Computed values

hybrid DFT (HSE06) predicts that wurtzite GaN with Fe on 16.7% of the cation sites (stress-free, one quasi-random Ga40Fe8N48 cell) (remark: the same calculation in r2SCAN+rVV10 missed its lab check; an electronic state is unsure) has an ε∞,⊥ of 5.52 and an extraordinary component of the high-frequency dielectric tensor, E ∥ c of 5.68.